DFT results

compound & symmetry & theory & result \\
\hline
CuFeO$_{5}$P & C2/c & r2SCAN & maximum on-site magnetic moment 3.90 Bohr magnetons; net magnetization 0.00 T; energy advantage of parallel spin alignment over the best alternative arrangement -84 meV per magnetic atom \\
Lu$_{2}$N$_{8}$C$_{3}$ & P6/mmm & r2SCAN+D3 & ρ$_{calc}$ 4.51 g/cm³; decomposition energy ΔE$_{d}$ (compound minus competing phases) 10 meV per atom \\
Se$_{8}$IBr & P1 & r2SCAN+D4 & theoretical bandgap energy 1.18 eV \\
Al$_{4}$Ni$_{2}$TiSi$_{3}$ & I4/mmm & PBE & ρ$_{calc}$ 4.10 g/cm³; decomposition energy ΔE$_{d}$ (compound minus competing phases) 111 meV per atom; cohesive energy 4.59 eV atom⁻¹; density of states at the Fermi level 0.49 per eV per atom \\